The (11-20) surface of NaBiS2 (R-3m) (6.0 Å film) was studied in DFT-PBEsol, where its mean distance to the nearest neighbour equals 2.758 Å, its distance between the film's outermost nuclei equals 3.869 Å and its shortest distance between two atoms equals 2.692 Å. The (111) surface of LiCd (Fd-3m) (11.2 Å film) was studied in BLYP, where its density of states within about 0.2 eV of the Fermi level equals 0.344 states/eV per atom.